| Crystal | Space group | Case | Functional | Atomic volume [Å³/atom] |
|---|---|---|---|---|
| TaSiCSn | Pmm2 | - | PBE | 17.2 |
| NbMo | Cmmm | -3% biaxial strain in the (001) plane | MACE-MPA-0 (machine-learned potential) | 16.3 |